First-principles data

amorphous In-Ga oxide (In:Ga = 2:1), O atom (bonded to 3 In; 3.31 Å from the defect) at an O vacancy holding one H (charge -1; as H on metal; the missing O was bonded to 2 In and 1 Ga; nearest metals In at 1.6 Å, Ga at 1.8 Å, In at 2.2 Å, In at 3.5 Å and In at 3.5 Å) by r²SCAN (remark: not checked against measurements; a learned potential made the glass; it may ionize in a larger cell; metals trap two of the electrons, and in HSE06 such forms are almost never as stable as charge +1; without the cell's charged background, about 0.2 eV higher per unit of positive charge; with the core hole its sign may differ) → initial-state chemical shift of the O 1s binding energy from its mean in the defect-free film -0.44 eV, initial-state oxygen 1s core-electron binding energy minus that of the same atom without the defect -0.17 eV
rock salt GaN with Zn on 4.17% of the cation sites and Ge on 4.17% of the cation sites, stress-free, one quasi-random Ga44Zn2Ge2N48 cell by HSE06 on r²SCAN+rVV10 geometries (remark: this method missed its lab check) → computed band gap (counting any defect levels) 1.59 eV
ferroelectric o-phase (Pca21) HfO₂ (001) layer between two grounded W (110) contacts, 8 cation planes thick, bcc W strained to fit the film, abrupt single-domain model, polarization counted from cubic fluorite, with 1/2 H added for each outermost cation at its top interface, polarized toward the top interface by RPBE on r²SCAN+rVV10 geometries (remark: the same calculation in HSE06 missed its lab check) → conduction-band offset from the electrode Fermi level (P away from the interface) 1.71 eV, φ_Bn at the interface where P points from the film into the electrode 2.03 eV, Φ_p (P pointing away from the interface) 2.86 eV, p-type Schottky barrier with polarisation pointing towards the interface 2.54 eV
monoclinic HfO2 (P21/c), Nb on Hf's site next to a vacancy of O, in its lowest form at each charge by r²SCAN (remark: the supercell may bias an open shell's anisotropy; not checked against measurements) → lowest eigenvalue of the elastic dipole tensor in charge state 0 (positive for lattice expansion) -5.2 eV, P_2 (q = 0), elastic dipole tensor eigenvalue with P_1 ≤ P_2 ≤ P_3 (positive for expansion) -3.1 eV, largest principal value of the elastic dipole tensor in charge state 0 (positive for lattice expansion) -2.1 eV
rhombohedral Bi2Se3 (R-3m), interstitial Ta by r²SCAN+rVV10 with HSE06 band edges (remark: a lower state may be missing; a further charge may be stable; this method missed its lab check) → highest stable defect charge state 5 e, lowest stable charge state 2 e
gallium zinc oxide (amorphous, 1 Ga per 1 Zn), O atom (bonded to 2 Ga and 2 Zn; 3.12 Å from the defect) at an O vacancy with one H 4.0 Å away (charge -1; as H on metal; the missing O was bonded to 2 Ga and 2 Zn; the metals nearest to the vacant site are Ga at 1.3 Å, Zn at 1.8 Å, Zn at 2.1 Å, Zn at 3.2 Å and Zn at 3.4 Å) by HSE06 on r²SCAN geometries (remark: such values missed their lab check; a learned potential made the glass; metals trap two of the electrons) → oxygen-17 quadrupolar coupling C_Q -1.97 MHz
Si(100)-(2×1), with one H on each dimer atom, band of the Si-H stretch of SiH bonded to three Si (2 modes per cell) at the reacting site after the step Si-H* + CoCp2 → Si-C5H5* + CoH(C5H5), 1.2 nm² cell by PBEsol (remark: not checked against measurements; the product may have lower forms; rough, from few k-points) → sum of the two in-plane components of the infrared intensity per cell 40 km/mol
adsorbate-free Rh(111), band of the in-plane vibration of H bonded to three Rh (the lower in wavenumber of 2 such; one mode per cell) at the reacting site after the step N2H4 → NHNH2* + H* (N2H4 dissociates at a bond to H), 1.0 nm² supercell by PBEsol (remark: not checked against measurements; the product may have lower forms) → per-cell infrared absorption intensity for light polarized normal to the surface 0.0 km/mol